Calculations on the Ru_Ga defect in GaN (charge -1, spin 2, about Cs symmetry, nucleus: Ga with 4 N at 1.95 Å, 5.22 Å from the atom with the most spin) with DD-PBE0 on HSE06 geometries (remark: the ground state is unsure) yield a quadrupole coupling eQVzz/h of ⁶⁹Ga of -0.63 MHz and a net spin on the atom (in its Voronoi cell) of 0.003 electrons.